First-principles data

Calculations on bis(ethylcyclopentadienyl)ruthenium adsorbed on a full inhibitor layer of trichloro(propyl)silane (bound by Si(nPr)Cl3 → SiC3H7Cl2* + Cl*; 1.7 per nm²) on clean TiN (100) facet (1.78 nm² supercell) with r2SCAN+rVV10 yield a shortest distance from the molecule's H to an inhibitor's Cl of 2.63 Å, a Δz of the precursor's Ru from the undisturbed layer's top heavy atom, positive above it of 1.0 Å and a Q_Bader(adsorbate) of 0.00 e.